{"formula": "(100) silicon with a 2×1 dimer reconstruction and every dimer atom singly F-terminated", "case": "etch step (*Si)2(*SiF)SiF + F2(g) → (*Si)(*SiF)SiF2 + *SiF (F2 breaking the Si-Si back bond; biaxially strained by -2%), 1.14 nm² cell", "xc": "r2SCAN+rVV10", "product Si–F bond length (shorter of the two newly formed bonds) [angstrom]": 1.58, "interatomic distance of the longer newly formed Si-F bond in the product [angstrom]": 1.63}
{"formula": "reaction ScCp2* + AlH(CH3)2Cl* → Sc(CH3)Cp2* + AlH(CH3)Cl* on Al/Sc-terminated Al3Sc(111)", "xc": "harmonic transition-state theory on RPBE//rev-vdW-DF2", "remark": "an adsorbate's ring lies on the surface, and has nearly left its metal; only an estimate, as no saddle converged", "log₁₀(k_−1/s⁻¹), reverse step, per site with θ = 1 for each reacting adsorbate, T = 300 °C": 8.1}
{"formula": "gaseous Fe(CO)3(NCMe)", "case": "name: (acetonitrile)tricarbonyliron", "xc": "PBE0-D3(BJ)//ωB97X-D3(BJ)", "remark": "not checked against measurements; the ion may have a lower form", "electron affinity (adiabatic, anion rearranged) [eV]": 1.67}
{"formula": "initially unpassivated silver (111) surface with hydrogen adsorbed to an areal density of 20.8 atoms/nm²", "case": "0.86 nm² cell", "xc": "r2SCAN+rVV10", "remark": "a rebuilt layer, which a real surface needn't reach", "nbb,broken per simulation cell": 21}
{"formula": "amorphous HfO2 on amorphous Al2O3", "case": "O atom (bonded to 3 Hf at 2.04 to 2.16 Å; 5.1 Å from the defect's centre; 5.8 Å into the amorphous HfO2 from the other interface) at an O vacancy (charge -2; spin moment 2 μB; 5.1 Å into the amorphous HfO2 from the interface) in a stack", "xc": "PBEsol ΔSCF on HSE06 geometries", "remark": "atoms' shifts narrowly missed their lab check; one small model of the interface; includes a wider rearrangement of the stack", "initial-state term of the O 1s XPS chemical shift, measured from the mean peak position within the amorphous HfO2 layer of the model without the defect [eV]": -0.61, "core-hole relaxation contribution to the O 1s chemical shift vs. the defect-free a-HfO2 interior average [eV]": -0.04}
{"formula": "amorphous multicomponent oxide with In, Ga and Zn cations in a mole ratio of 3:1:1", "case": "O atom (bonded to 3 In and 1 Zn; 2.67 Å from the defect) at an O vacancy (charge 0; the missing O was bonded to 3 In and 1 Zn; nearest metals In at 1.8 Å, In at 2.1 Å, Zn at 2.4 Å, In at 2.4 Å and Ga at 2.9 Å)", "xc": "LAK on r2SCAN geometries", "remark": "such values missed their lab check; a learned potential made the glass", "NQCC C_Q for ¹⁷O [MHz]": 1.56}
{"formula": "glassy HfOF2", "case": "ligand transfer F* + BCl3 → Cl* + BFCl2, which hands Cl to a top Hf atom (originally bonded to 6 F), 1.39 nm² cell", "xc": "HSE06-D3(BJ)//r2SCAN+rVV10", "remark": "not checked against measurements; one site of one small amorphous model", "pre-reaction adsorption energy, negative for a bound state [eV]": -0.70, "net reaction energy including product desorption, relative to the separated reactants [eV]": -0.37, "ΔE_rxn (separated reactants → adsorbed products, before desorption) [eV]": -0.73, "E_des(product) [eV]": 0.36}
{"formula": "intermediate of the gas-phase reaction Hf(CH3O)3Cp + SiH(OSiH3)3 → HfH(CH3O)2Cp + Si(OCH3)(OSiH3)3", "case": "singlet, with both the old and the new bonds; second reactant: a molecular model of a hydride; surface modeled: silica", "xc": "r2SCAN-D4//ωB97X-D3(BJ)", "remark": "not checked against measurements", "ΔH(298 K) relative to separated reactants [kJ mol⁻¹]": -15.9}
{"formula": "amorphous multicomponent oxide with In, Ga and Zn cations in a mole ratio of 1:1:2", "case": "Zn atom (bonded to 4 O; 3.51 Å from the defect) at an O vacancy (charge 0; the missing O was bonded to 1 Ga and 2 Zn; nearest metals Zn at 1.6 Å, Ga at 1.6 Å, Zn at 2.1 Å, Zn at 3.3 Å and Ga at 3.3 Å)", "xc": "r²SCAN", "remark": "not checked against measurements; a learned potential made the glass; includes a lasting rearrangement of the glass; with the core hole its sign may differ", "Zn 1s binding energy shift without final-state effects, relative to the Zn average in the defect-free film [eV]": -0.26, "initial-state Zn 1s core-level shift (CLS) from the same atom's binding energy in the pristine structure [eV]": -0.03}
{"formula": "theta-Al2O3", "case": "H_i-V_Al pair, charge -1, spin 1/2, on the Al site with 4 O at a mean 1.77 Å, about Cs symmetry, nucleus: Al with 6 O at 1.85 to 2.04 Å, 1.89 Å from the atom with the most spin, mean of 2 alike", "xc": "r2SCAN on HSE06 geometries", "remark": "the isotropic part lacks core polarization", "isotropic ²⁷Al HFCC [MHz]": -24.7, "²⁷Al dipolar hyperfine coupling b (A∥ = a_iso + 2b) [MHz]": 1.04}
{"formula": "α-quartz GeO2", "case": "Y_Ge-Si_Ge pair, charge 0, spin 1/2, about C1 symmetry, nucleus: Ge with 4 O at 1.73 to 1.74 Å, 4.42 Å from the atom with the most spin", "xc": "DD-PBE0 on HSE06 geometries", "remark": "a lower, rearranged state exists; the isotropic part lacks core polarization", "a_iso(⁷³Ge) [MHz]": 0.69, "b(⁷³Ge) (hyperfine tensor with A∥ = a + 2b) [MHz]": -0.02}
{"formula": "a-GaZnO (Ga:Zn = 2:1)", "case": "Ga atom (neighbours O at 1.83, 1.84, 1.91, 1.92 and 2.32 Å; nearest metal Zn at 3.08 Å; 4.8 Å from the defect) at an O vacancy holding one H (charge 0; as H on metal; the missing O was bonded to 2 Ga and 2 Zn; nearest metals Zn at 1.9 Å, Ga at 2.0 Å, Zn at 2.4 Å, Ga at 2.4 Å and Zn at 3.4 Å)", "xc": "HSE06 on r2SCAN geometries", "remark": "not checked against measurements; a learned potential made the glass; it may ionize in a larger cell; this method's Ga and In couplings were 30 to 70% too small in two measured radicals; the isotropic part lacks core polarization; this form is never the stable one in HSE06", "isotropic average Tr(A)/3 of the ⁶⁹Ga hyperfine tensor [MHz]": 122, "⁶⁹Ga hyperfine tensor principal component with the smallest absolute value [MHz]": 118, "intermediate-magnitude ⁶⁹Ga A-tensor principal component [MHz]": 118, "⁶⁹Ga HFC tensor principal value of greatest magnitude [MHz]": 129}
{"formula": "bare anatase TiO2(101)", "case": "recoil ejection of O from the surface, kick along the outward normal to the O atom, which has 2 O-Ti bonds to the surface and is outermost, 1.16 nm² cell at 0 K, one trajectory after a recoil of 9.947 eV", "xc": "r2SCAN molecular dynamics", "out-of-plane kinetic energy of the oxygen atom at 70.17 fs [eV]": 0.61}
{"formula": "amorphous Ga-Zn oxide (Ga:Zn = 1:2)", "case": "Zn atom (bonded to 3 O and 1 H; to 4 O without the defect; 1.75 Å from the defect) at interstitial H (charge -1; as H on metal; nearest metals Zn at 1.6 Å, Zn at 1.8 Å, Ga at 3.2 Å, Ga at 3.4 Å and Zn at 3.5 Å)", "xc": "r²SCAN", "remark": "not checked against measurements; a learned potential made the glass; usually not the lowest form at this charge; includes a lasting rearrangement of the glass; without the cell's charged background, about 0.2 eV higher per unit of positive charge; with the core hole its sign may differ", "Zn 1s binding energy shift without final-state effects, relative to the Zn average in the defect-free film [eV]": 0.38, "initial-state Zn 1s core-level shift (CLS) from the same atom's binding energy in the pristine structure [eV]": 0.13}
{"formula": "Si0.5Ge0.5(100)-(2×1), with one Cl on each dimer atom", "case": "surface Si atom (bonded to 2 Ge, and to 2 O of the adsorbate; 1.2 Å below the adsorbate-free surface's top heavy atom) beside intact adsorbed RuO4, coverage 0.82 per nm²", "xc": "r2SCAN ΔSCF on r2SCAN+rVV10 geometries", "remark": "its lab check passed, but had no case like this; one random arrangement of the alloy; at best metastable, as a reacted form is lower; a bond of the surface opens", "binding energy Eb of the silicon 2p3/2 level with respect to the vacuum level of the surface without adsorbates (calibrated to one measured line) [eV]": 106.55, "Si 2p3/2 BE shift from the substrate signal [eV]": 1.24, "initial-state contribution to the Si 2p3/2 core-level shift relative to the substrate peak [eV]": 0.74, "final-state relaxation term in BE(Si 2p3/2) − BE(substrate Si 2p3/2) [eV]": 0.50}
{"formula": "wurtzite GaN", "case": "F_i-Mn_Ga pair, charge 0, spin 3/2, about Cs symmetry, nucleus: Mn with 1 F at 1.82 Å and 4 N at 1.92 to 2.02 Å, part of the defect and with the most spin", "xc": "DD-PBE0 on HSE06 geometries", "spin density integrated over the atom's Voronoi cell [electrons]": 3.138}